[r²SCAN+D4] C6N4 (tetracyanoethylene) (space group P2_1/c): energy of formation = 0.7 eV/atom
[HSE] BaIn4Te7 (space group Pmn21): calculated least direct gap = 1.92 eV, density = 5.22 g/cm³, energy above competing phases = 38 meV/atom
[r²SCAN+DMFT on the frontier bands at 600 K, paramagnetic] SrV4O9 (space group P4/n): gap of the paramagnet by DMFT on the frontier bands = 3.29 eV, lasting local moment by DMFT on the frontier bands = 1 μB
[r²SCAN+rVV10] Cd2MnTe3 (space group P3m1): shear modulus = 13 GPa, Young's modulus = 35 GPa
[r²SCAN] Cu2B2Se3S (space group C2): energy of formation = -0.2 eV/atom
[r²SCAN] Ba3SrO4 (space group Amm2): density = 5.73 g/cm³, energy above competing phases = 35 meV/atom, cohesive energy = 5.19 eV/atom
[AFQMC on cohesion (with the RPA's size correction)] SbSiSe (space group C2/m): cohesive energy by AFQMC = 3.582 eV per atom, share of the cohesive energy that comes from correlation = 55 %
[PBEsol+U+V] CuFeO3 (space group R-3), element: Cu: mean U by linear response = 9.33 eV, mean V to the ligands by linear response = 1.29 eV, d share of the valence-band top by PBEsol+U+V = 14 %